crystal, system, theory, remark, "defect formation energy for electrons exchanged with the electrode Fermi level, with respect to H2 molecules [eV]"
interstitial H in a stack of monoclinic HfO2(010) between TiN(001) electrodes with 3.7 more O per nm², "10.9 Å from the electrode's outer plane at interface 1, in the monoclinic HfO2, 9.4×10¹³ per cm²", hybrid DFT (HSE06), one site in one model; includes a wider rearrangement of the stack; only one void was searched; not checked against measurements, 1.18